DFT results

Formula; Case; Theory; Remark; Br-Br distance at the transition state, a bond that the reaction breaks [Å]; Lower bound on the imaginary frequency of the transition state [cm-1]
Ge(111), with one F on each top Ge atom; "etch step Br2(g) → Br (on a further Ge) + Br (on the site's own Ge), with the surface's Ge-Ge and Ge-Ge (the named bond) parted (the first reaction of Br2 near the Ge-Ge back bond of (*Ge)2GeF2; once the site has reacted with 1 F2), 1.25 nm² cell"; r2SCAN+rVV10; an adsorbed atom starts beneath the surface; 2.60; 57